Relaxed structures from a DFT study of Ni(CH3N(CH3)CH2CHN(CH3)CH3) adsorbed on Ni/Si-terminated NiSi(010) (axes b < a < c)

They can include metastable forms and reference structures, such as a clean host or a free molecule. Learned potentials proposed many of the starting structures, and made any amorphous part.

A slab (C6H15N2Ni41Si40), relaxed in rev-vdW-DF2 with the first 32 atoms held:
104
Lattice="11.2008 0 0 -5.6004 10.3126 0 0 0 25" pbc="T T F"
Ni 1.742 0.04 6
Ni 7.342 0.04 6
Si -0.473 0.931 6
Si 5.128 0.931 6
Ni 1.058 2.618 6
Ni 6.659 2.618 6
Si 3.273 3.509 6
Si 8.873 3.509 6
Ni 1.742 5.196 6
Ni 7.343 5.196 6
Si -0.473 6.087 6
Si 5.128 6.087 6
Ni 1.058 7.774 6
Ni 6.659 7.774 6
Si -2.328 8.666 6
Si 3.273 8.666 6
Si 2.328 1.647 7.682
Si 7.928 1.647 7.682
Ni -1.058 2.538 7.682
Ni 4.542 2.538 7.682
Si 0.473 4.225 7.682
Si 6.073 4.225 7.682
Ni -1.742 5.117 7.682
Ni 3.858 5.117 7.682
Si -3.273 6.803 7.682
Si 2.328 6.803 7.682
Ni -1.058 7.695 7.682
Ni 4.542 7.695 7.682
Si 0.473 9.382 7.682
Si 6.073 9.382 7.682
Ni -1.742 10.273 7.682
Ni 3.858 10.273 7.682
Si -0.46 0.956 9.339
Si 8.86 3.537 9.34
Ni 7.346 5.213 9.344
Si 5.134 6.071 9.345
Ni 1.046 7.785 9.343
Si 3.239 8.667 9.326
Ni 1.752 0.046 9.367
Ni 7.325 0.051 9.39
Si 5.122 0.932 9.383
Ni 1.08 2.635 9.385
Ni 6.643 2.63 9.369
Si 3.295 3.508 9.373
Ni 1.759 5.196 9.357
Si -0.477 6.111 9.357
Ni 6.661 7.78 9.355
Si -2.322 8.675 9.361
Si 2.377 1.639 11.038
Si 7.965 1.662 11.02
Ni -1.076 2.574 10.974
Si 6.078 4.23 11.034
Si 0.441 4.28 11.016
Si -3.289 6.783 11.04
Si 2.364 6.793 10.997
Ni 4.523 7.674 10.957
Si 5.98 9.398 10.975
Ni 3.834 10.277 10.976
Ni 4.53 2.548 11.122
Ni 3.894 5.101 11.068
Ni -1.714 5.151 11.053
Ni -1.089 7.689 11.059
Si 0.488 9.31 11.064
Ni -1.716 10.272 11.079
Ni 1.602 0.107 12.508
Ni 1.012 2.657 12.469
Ni 6.745 2.681 12.542
Ni 6.549 7.833 12.524
Ni 7.348 0.057 12.563
Ni 1.755 5.231 12.57
Ni 7.344 5.228 12.582
Ni 1.242 7.744 12.641
Si -2.601 8.663 12.585
Si -0.514 0.957 12.673
Si 3.148 3.473 12.724
Si 8.863 3.507 12.7
Si -0.352 6.107 12.732
Si 5.193 6.079 12.671
Si 3.317 8.665 12.692
Si 5.168 1.08 12.795
Ni -0.574 9.17 13.227
H 3.143 0.881 14.262
C 4.117 1.376 14.432
H 5.799 3.453 14.506
N 3.774 2.824 14.631
H 1.753 2.438 15.132
C 4.92 3.597 15.16
H 4.667 4.666 15.168
N -0.736 9.511 15.291
H -2.855 9.366 15.439
C 2.609 2.992 15.543
H 1.361 9.32 15.522
C 4.853 0.672 15.568
H 5.903 1.007 15.599
H 2.348 4.059 15.593
H -1.977 7.827 15.6
H 0.435 7.818 15.766
C -1.958 8.893 15.86
C 0.443 8.9 15.952
H 5.165 3.265 16.182
H 2.861 2.621 16.549
H 4.411 0.839 16.572
H -1.964 9.006 16.961
H 0.411 9.09 17.043
